Computed values

- monoclinic CsCuHfTe3 (P21/m, No. 11): r2SCAN+rVV10 cell volume per atom 32.8 A^3/atom